| Formula | Symmetry | Theory | Result |
|---|---|---|---|
| La2RhZn3Ge4 | P-4m2 | DFT (r2SCAN) | unscreened plasma energy of the conduction electrons 3.84 eV; smallest eigenvalue of the unscreened plasma frequency tensor 3.15 eV; lowest plasmon energy 14.51 eV; localized surface plasmon resonance quality factor −ε_1/ε_2 at 633 nm 0.24; solar absorptance at zero transmittance 39 %; visible light transmission (VLT) through a 10 nm film 22 % |
| Ca3Pt4Si4 | Immm | DFT (r2SCAN) | unscreened plasma energy of the conduction electrons 4.61 eV; smallest eigenvalue of the unscreened plasma frequency tensor 3.51 eV; lowest plasmon energy 15.33 eV; localized surface plasmon resonance quality factor −ε_1/ε_2 at 633 nm 0.66; solar absorptance at zero transmittance 36 %; visible light transmission (VLT) through a 10 nm film 36 % |
| Sr2PtZn7 | P-4m2, #115 | DFT (r2SCAN) | unscreened plasma energy of the conduction electrons 5.34 eV; smallest eigenvalue of the unscreened plasma frequency tensor 4.03 eV; lowest plasmon energy 10.83 eV; localized surface plasmon resonance quality factor −ε_1/ε_2 at 633 nm 1.3; solar absorptance at zero transmittance 26 %; visible light transmission (VLT) through a 10 nm film 36 % |
| SrIrO3 | C2/c | DFT (r2SCAN) | unscreened plasma energy of the conduction electrons 2.25 eV; smallest eigenvalue of the unscreened plasma frequency tensor 2.09 eV; lowest plasmon energy 1.10 eV; transparency window width above the plasmon energy 0.00 eV; solar absorptance at zero transmittance 66 %; visible light transmission (VLT) through a 10 nm film 48 % |
| Ti3AgC | Cmcm, #63 | DFT (r2SCAN) | unscreened plasma energy of the conduction electrons 2.88 eV; smallest eigenvalue of the unscreened plasma frequency tensor 2.08 eV; lowest plasmon energy 13.80 eV; localized surface plasmon resonance quality factor −ε_1/ε_2 at 633 nm 0.06; solar absorptance at zero transmittance 46 %; visible light transmission (VLT) through a 10 nm film 31 % |
| Sc4GeSbSe2 | P2/m | DFT (r2SCAN) | unscreened plasma energy of the conduction electrons 3.57 eV; smallest eigenvalue of the unscreened plasma frequency tensor 3.46 eV; lowest plasmon energy 17.18 eV; solar absorptance at zero transmittance 59 %; visible light transmission (VLT) through a 10 nm film 35 %; spectral width of the indefinite-permittivity range 0.00 eV |
| CaZrSb2 | R3m | r2SCAN+rVV10 | unscreened plasma energy of the conduction electrons 2.80 eV; smallest eigenvalue of the unscreened plasma frequency tensor 2.63 eV; lowest plasmon energy 15.05 eV; solar absorptance at zero transmittance 57 %; visible light transmission (VLT) through a 10 nm film 43 %; spectral width of the indefinite-permittivity range 0.00 eV |
| Pd6Zn | R-3m, #166 | DFT (r2SCAN) | unscreened plasma energy of the conduction electrons 4.51 eV; smallest eigenvalue of the unscreened plasma frequency tensor 4.35 eV; localized surface plasmon resonance quality factor −ε_1/ε_2 at 633 nm 0.57; solar absorptance at zero transmittance 30 %; visible light transmission (VLT) through a 10 nm film 26 %; spectral width of the indefinite-permittivity range 0.00 eV |
| IrAsTe4 | P2/m | r2SCAN+rVV10 | unscreened plasma energy of the conduction electrons 4.53 eV; smallest eigenvalue of the unscreened plasma frequency tensor 4.20 eV; lowest plasmon energy 18.98 eV; solar absorptance at zero transmittance 41 %; visible light transmission (VLT) through a 10 nm film 14 %; spectral width of the indefinite-permittivity range 0.00 eV |
| Sc4Ag3Ga | R-3m, #166 | DFT (r2SCAN) | unscreened plasma energy of the conduction electrons 4.53 eV; smallest eigenvalue of the unscreened plasma frequency tensor 4.40 eV; lowest plasmon energy 11.88 eV; solar absorptance at zero transmittance 47 %; visible light transmission (VLT) through a 10 nm film 38 %; spectral width of the indefinite-permittivity range 0.00 eV |
| DyNiP | P6_3/mmc, #194 | DFT (r2SCAN) | unscreened plasma energy of the conduction electrons 3.57 eV; smallest eigenvalue of the unscreened plasma frequency tensor 3.00 eV; lowest plasmon energy 17.20 eV; localized surface plasmon resonance quality factor −ε_1/ε_2 at 633 nm 0.11; solar absorptance at zero transmittance 54 %; visible light transmission (VLT) through a 10 nm film 43 % |
| Ca2NbPt4Ge3 | P-4m2, #115 | DFT (r2SCAN) | unscreened plasma energy of the conduction electrons 2.44 eV; smallest eigenvalue of the unscreened plasma frequency tensor 2.16 eV; lowest plasmon energy 15.27 eV; solar absorptance at zero transmittance 49 %; visible light transmission (VLT) through a 10 nm film 26 %; spectral width of the indefinite-permittivity range 0.00 eV |